Calculated properties

Q: What does RPBE//rev-vdW-DF2 give for the reaction AlCpI2* → AlCpI* + I* on Al/Cu-terminated η2-CuAl(001) (axes b < c < a) (remark: an adsorbate's ring lies on the surface, and has nearly left its metal; the barrier may be too low, as DFT didn't follow the whole path)?
A: The forward barrier E<sub>a</sub>,fwd, referenced to the adsorbed reactant is 0.03 eV.

Q: What does RPBE//rev-vdW-DF2 give for the reaction chd* → cyclo[CH2CHCHCHCHCH]* + H* on Ru(0001) precovered with 1.3 hfac per nm² (1.59 nm² cell, chd: 1,3-cyclohexadiene, hfac: hexafluoroacetylacetonate)?
A: The forward barrier E<sub>a</sub>,fwd, referenced to the adsorbed reactant is 0.09 eV.

Q: What does RPBE//rev-vdW-DF2 give for HCOOH* dissociation to COOH* and H* on Ir(211) with 1.6 preadsorbed methylcyclopentadienyl groups per nm² (1.82 nm² surface supercell)?
A: The forward barrier E<sub>a</sub>,fwd, referenced to the adsorbed reactant is 0.18 eV and the E<sub>TS</sub> − E(separately adsorbed products) is 1.22 eV.

Q: What does rev-vdW-DF2 give for the reaction N2O* → NO* + N* on Mo(110) precovered with 1.7 PhEt per nm² (1.75 nm² cell, PhEt: ethylbenzene) (remark: this method missed its lab check on clean surfaces' barriers; it may split as it lands; the search may have missed a lower arrangement of the layer)?
A: The forward barrier E<sub>a</sub>,fwd, referenced to the adsorbed reactant is 0.51 eV.

Q: What does RPBE//rev-vdW-DF2 give for *Hf(NH<sub>3</sub>)F → *Hf(NH<sub>2</sub>)F + *H on the Hf/N-terminated HfN(100) facet (remark: the barrier may be too low, as DFT didn't follow the whole path)?
A: The forward barrier E<sub>a</sub>,fwd, referenced to the adsorbed reactant is 0.20 eV.

Q: What does r²SCAN+rVV10//rev-vdW-DF2 give for the reaction Rh(EtCp)(cod)* → Rh(cyclo[C(CHCH3)CHCHCHCH])(cod)* + H* on Rh(211) precovered with 7.9 NH per nm² (1.78 nm² cell, cod: 1,5-cyclooctadiene) (remark: the same calculation in rev-vdW-DF2 missed its lab check on clean surfaces' barriers; the slab's lower magnetic state isn't used)?
A: The forward barrier E<sub>a</sub>,fwd, referenced to the adsorbed reactant is 0.78 eV.

Q: What does r²SCAN+rVV10//rev-vdW-DF2 give for SiH<sub>3</sub>N(CH<sub>3</sub>)<sub>2</sub>* → SiH<sub>2</sub>N(CH<sub>3</sub>)<sub>2</sub>* + H* on Co/Si-terminated CoSi(100) with 2.6 acac per nm² (1.56 nm² cell, acac: acetylacetonate) (remark: the same calculation in rev-vdW-DF2 missed its lab check on clean surfaces' barriers; it may split as it lands; the energy of spin polarization is rev-vdW-DF2's; the slab's lower magnetic state isn't used; the top lies below the separated reactants or products)?
A: The forward barrier E<sub>a</sub>,fwd, referenced to the adsorbed reactant is -0.08 eV.

Task: estimate the optB88-vdW//rev-vdW-DF2 result for the reaction NiCp(NO)* → Ni(Cp)* + NO* on Al/Ni-terminated NiAl(110) precovered with 4.3 C2H5 per nm² (0.94 nm² surface supercell) (remark: the same calculation in rev-vdW-DF2 missed its lab check on clean surfaces' barriers; the layer rearranges into a higher form than its reference, and a lower one may exist; the barrier may be too high, as the path starts above the reactants' lowest state).
Answer: forward barrier E<sub>a</sub>,fwd, referenced to the adsorbed reactant 0.83 eV

Q: What does optB88-vdW//rev-vdW-DF2 give for the reaction TaI5* → TaI4* + I* on Si-terminated TaSi2(10-12) precovered with 6.5 I per nm² (1.53 nm² cell) (remark: the same calculation in rev-vdW-DF2 missed its lab check on clean surfaces' barriers; the surface itself rearranges; an adsorbed state may be short-lived; it may split as it lands; the search may have missed a lower arrangement of the layer; the barrier may be too low, as DFT didn't follow the whole path)?
A: The forward barrier E<sub>a</sub>,fwd, referenced to the adsorbed reactant is 1.21 eV.

Q: What does rev-vdW-DF2 give for the reaction CHOH* → HCO* + H* on Si-terminated HfSi(210) (axes b < c < a) (remark: this method missed its lab check)?
A: The forward barrier E<sub>a</sub>,fwd, referenced to the adsorbed reactant is 0.75 eV.

Task: estimate the r²SCAN+rVV10//rev-vdW-DF2 result for the reaction BH2OC(CH3)(CHC(CH3)(O))* → BHOC(CH3)(CHC(CH3)(O))* + H* on Ni(111) (remark: the same calculation in rev-vdW-DF2 missed its lab check; a lower, chelated state may have been missed).
Answer: forward barrier E<sub>a</sub>,fwd, referenced to the adsorbed reactant 0.17 eV

Q: What does RPBE//rev-vdW-DF2 give for CH<sub>3</sub>C(CH<sub>3</sub>)NCCH<sub>3</sub>* → CH<sub>3</sub>C(CH<sub>2</sub>)NCCH<sub>3</sub>* + H* on Al/Cu-terminated θ-CuAl<sub>2</sub>(101)?
A: The forward barrier E<sub>a</sub>,fwd, referenced to the adsorbed reactant is 0.99 eV.

Q: What does RPBE//rev-vdW-DF2 give for the reaction Ti(N(CH3)2)2Cl2* → Ti(N(CH3)2)2Cl* + Cl* on Si-terminated C54-TiSi2(111) precovered with 8.8 Cl per nm² (1.36 nm² surface supercell) (remark: the surface itself rearranges; the layer rearranges into a lower form than its reference; the barrier may be too high, as the path starts above the reactants' lowest state; the saddle has no imaginary mode on a rigid slab; counts from the reactant's rearranged layer; the top may be too high, as its layer is in a higher form than the reactant's; the search may have missed a lower arrangement of the layer; may include a further rebuilding of the surface; the reactant is unbound in this method, so this means little)?
A: The forward barrier E<sub>a</sub>,fwd, referenced to the adsorbed reactant is 3.28 eV.

Task: estimate the RPBE//rev-vdW-DF2 result for the dissociation of adsorbed SiF into adsorbed F and Si on Pt(111) (remark: the saddle has no imaginary mode on a rigid slab; the top lies below the separated reactants or products).
Answer: forward barrier E<sub>a</sub>,fwd, referenced to the adsorbed reactant 2.52 eV

Task: estimate the RPBE//rev-vdW-DF2 result for loss of one H atom from adsorbed CH<sub>3</sub>CH<sub>2</sub>CH<sub>2</sub>CH<sub>3</sub> to the surface, forming CH<sub>3</sub>CH<sub>2</sub>CH<sub>2</sub>CH<sub>2</sub>* and H*, on Al-terminated Ni<sub>2</sub>Al<sub>3</sub>(10-11) (remark: the reactant is unbound in this method, so this means little).
Answer: forward barrier E<sub>a</sub>,fwd, referenced to the adsorbed reactant 1.16 eV

Task: estimate the r²SCAN+rVV10//rev-vdW-DF2 result for Si<sub>3</sub>H<sub>8</sub>(ads) → SiH<sub>3</sub>SiH<sub>2</sub>SiH<sub>2</sub>(ads) + H(ads) on Si-terminated CoSi<sub>2</sub>(111), CH<sub>2</sub>CHCH<sub>2</sub>-precovered at 6.3 nm⁻² (1.12 nm² surface supercell) (remark: the same calculation in rev-vdW-DF2 missed its lab check on clean surfaces' barriers; the surface itself rearranges; the barrier may be too high, as the path starts above the reactants' lowest state; the layer rearranges into a higher form than its reference, and a lower one may exist; the search may have missed a lower arrangement of the layer; a lower path may have been missed; only an estimate, as no saddle converged).
Answer: forward barrier E<sub>a</sub>,fwd, referenced to the adsorbed reactant 1.58 eV

Q: What does optB88-vdW//rev-vdW-DF2 give for the surface reaction Si<sub>3</sub>H<sub>8</sub>* → SiH<sub>3</sub>SiHSiH<sub>3</sub>* + H* on silicon-terminated tetragonal MoSi<sub>2</sub>(112) precovered with 4.0 N(CH<sub>3</sub>)<sub>2</sub>/nm² (1.24 nm² surface supercell) (remark: the same calculation in rev-vdW-DF2 missed its lab check on clean surfaces' barriers)?
A: The forward barrier E<sub>a</sub>,fwd, referenced to the adsorbed reactant is 1.26 eV, the E<sub>TS</sub> − E(separately adsorbed products) is 1.33 eV, the transition-state energy relative to the gas-phase reactant is 0.65 eV and the E<sub>TS</sub>(covered) − E<sub>TS</sub>(clean), both relative to the gas phase is 0.83 eV.

Q: What does RPBE//rev-vdW-DF2 give for Al(CH<sub>3</sub>)<sub>2</sub>* → Al(CH<sub>3</sub>)* + CH<sub>3</sub>* on D0₂₃ ZrAl<sub>3</sub>(110) (Al-terminated)?
A: The forward barrier E<sub>a</sub>,fwd, referenced to the adsorbed reactant is 0.00 eV.

Task: estimate the r²SCAN+rVV10//rev-vdW-DF2 result for the reaction Ni(EtCp)2* → Ni(cyclo[C(CHCH3)CHCHCHCH])(EtCp)* + H* on Ni/Si-terminated NiSi(111) precovered with 2.6 N(CH3)2 per nm² (1.54 nm² surface supercell) (remark: the same calculation in rev-vdW-DF2 missed its lab check on clean surfaces' barriers).
Answer: forward barrier E<sub>a</sub>,fwd, referenced to the adsorbed reactant 1.12 eV and E<sub>TS</sub>(covered) − E<sub>TS</sub>(clean), both relative to the gas phase 0.73 eV

Task: estimate the rev-vdW-DF2 result for the dissociation of adsorbed CH<sub>3</sub>C(O)CHC(CH<sub>2</sub>)O to adsorbed CH<sub>2</sub>C(O)CHC(CH<sub>2</sub>)O and H on Sc/Si-terminated ScSi(010) (unit cell with c < a < b) (remark: this method missed its lab check).
Answer: forward barrier E<sub>a</sub>,fwd, referenced to the adsorbed reactant 0.77 eV